Computed values

MS0 run on Sc3RuPd2 (P4/mmm), neutral missing palladium atom, 24-atom cell finished: mean density of states in a window of roughly ±0.4 eV centred on E_F = 0.510 states/eV per atom